We ran rev-vdW-DF2 on C2H5SH* on an otherwise adsorbate-free Rh(111) facet (associative (non-dissociative) adsorption at 1.01 nm⁻²) (remark: the same calculation in r2SCAN+rVV10 missed its lab check; at best metastable, as a reacted form is lower in r2SCAN+rVV10) and found that its adsorption energy E$_{ads}$ (negative = exothermic) is -1.57 eV.

When Ta(NtBu)(NEt2)3 adsorbed on hydroxylated bixbyite Y2O3(111), with 3.1 bridging OH per nm² (coverage 0.52 per nm², intact) is calculated with ωB97M-V//r²SCAN+rVV10 (remark: not checked against measurements), the adsorption energy E$_{ads}$ (negative = exothermic) is -1.56 eV.

When AlCl₃ on the fully Si–CH₃ terminated Si(111) surface (0.87 intact molecules per nm²) is calculated with ωB97M-V//r²SCAN+rVV10 (remark: not checked against measurements; counts from the monomer, though the vapour can be largely dimers), the adsorption energy E$_{ads}$ (negative = exothermic) is -0.62 eV.

We ran RPBE//rev-vdW-DF2 on RuO2 adsorbed on Ru(0001) precovered with 7.9 CO per nm² (1.02 nm² cell) (remark: the same calculation in rev-vdW-DF2 missed its lab check on clean surfaces) and found that its E$_{ads}$ (negative if bound) is -2.38 eV and its shift in adsorption energy vs. the clean surface (positive if weaker) is 1.15 eV.

We ran r²SCAN+rVV10//rev-vdW-DF2 on EtCpH* on Mo(110) (EtCpH: 1-ethylcyclopentadiene) (remark: the same calculation in rev-vdW-DF2 missed its lab check) and found that its E$_{ads}$ (negative if bound) is -2.89 eV and its formation energy relative to CH$_{4}$(g) and H$_{2}$(g) is 5.13 eV.

We ran rev-vdW-DF2 on Al/Ir-terminated IrAl(110) with adsorbed HCN (remark: this method missed its lab check) and found that its E$_{ads}$ (negative if bound) is -1.25 eV and its reaction energy to form it from the gases CH$_{4}$, NH$_{3}$ and H$_{2}$ is 1.96 eV.

When B2H6 adsorbed on bare monoclinic HfO2(-111) (coverage 0.76 per nm², intact) is calculated with ωB97M-V//r²SCAN+rVV10 (remark: not checked against measurements; at best metastable, as a reacted form is lower in r2SCAN+rVV10), the adsorption energy E$_{ads}$ (negative = exothermic) is -0.63 eV.

When GaMe3 adsorbed on β-Si3N4(0001) with 6.0 OH and 6.0 NH per nm² (associative (non-dissociative) adsorption at 0.67 nm⁻²) is calculated with r²SCAN+rVV10 (remark: not checked against measurements; the surface is metastable, as it has a lower form), the adsorption energy E$_{ads}$ (negative = exothermic) is -0.79 eV.

We ran r²SCAN+rVV10//rev-vdW-DF2 on AlH$_{2}$(acac)/Cu(111) (acac: acetylacetonate) (remark: the same calculation in rev-vdW-DF2 missed its lab check; some starts fell apart, so it may be short-lived) and found that its E$_{ads}$ (negative if bound) is -1.91 eV and its energy of formation from Al(s), CH$_{4}$(g), H$_{2}$O(g) and H$_{2}$(g) is 3.02 eV.

We ran r²SCAN+rVV10//rev-vdW-DF2 on WO$_{2}$ on Si-terminated tetragonal WSi$_{2}$(112) (remark: the same calculation in rev-vdW-DF2 missed its lab check; the surface itself rearranges) and found that its E$_{ads}$ (negative if bound) is -6.46 eV and its E$_{f}$ [reference phases: W(s), H$_{2}$O(g), H$_{2}$(g)] is -1.68 eV.

When hexafluorobutadiene adsorbed on bare Cu2O(111) (associative (non-dissociative) adsorption at 0.81 nm⁻²) is calculated with HSE06-D3//r²SCAN+rVV10 (remark: not checked against measurements; the surface is metastable, as it has a lower form; a bond of the surface opens), the adsorption energy E$_{ads}$ (negative = exothermic) is -2.27 eV.

When AlH2F adsorbed on Al/Co-terminated CoAl(110) is calculated with RPBE//rev-vdW-DF2 (remark: the same calculation in rev-vdW-DF2 missed its lab check), the E$_{ads}$ (negative if bound) is -2.94 eV and the E$_{f}$ [reference phases: Al(s), HF(g), H$_{2}$(g)] is -3.35 eV.

When AlCl3 adsorbed on bare α-quartz SiO2(0001), closed by siloxane bridges (coverage 0.70 per nm², intact) is calculated with RPBE-D3//r²SCAN+rVV10 (remark: not checked against measurements; counts from the monomer, though the vapour can be largely dimers), the adsorption energy E$_{ads}$ (negative = exothermic) is -0.56 eV.

When acetylacetone (enol) adsorbed on Ge(100)-(2×1), with one H on each dimer atom (associative (non-dissociative) adsorption at 0.78 nm⁻²) is calculated with rev-vdW-DF2//r²SCAN+rVV10 (remark: not checked against measurements), the adsorption energy E$_{ads}$ (negative = exothermic) is -0.38 eV.

We ran r²SCAN+rVV10//rev-vdW-DF2 on Co/Si-terminated CoSi$_{2}$(110) with adsorbed CH$_{3}$CCC(CH$_{3}$)O (remark: the same calculation in rev-vdW-DF2 missed its lab check) and found that its E$_{ads}$ (negative if bound) is -3.43 eV and its reaction energy to form it from the gases CH$_{4}$, H$_{2}$O and H$_{2}$ is 4.87 eV.

We ran RPA@PBEsol//r²SCAN+rVV10 on pyridine adsorbed on bare cubic TaN(100), distorted (coverage 0.65 per nm², intact) (remark: not checked against measurements; the program warned about an electronic state; the thin slab distorts; the surface is metastable, as it has a lower form) and found that its adsorption energy E$_{ads}$ (negative = exothermic) is -2.23 eV.